ordered W0.5Mo0.5B2 (#160), neutral antisite tungsten on the molybdenum sublattice (W_Mo), 24-atom supercell / LDA / mean outward shift of the defect site's first shell of neighbours 0.000 Å / largest shift of a host atom 0.004 Å